{"formula": "rubidium lithium oxide (RbLiO)", "sg": "Pnma", "case": "point defect As_O, sublattice concentration 1/8", "xc": "rVV10", "net spin moment of the cell [μB]": 0.999, "largest spin moment on one atom [μB]": 0.295}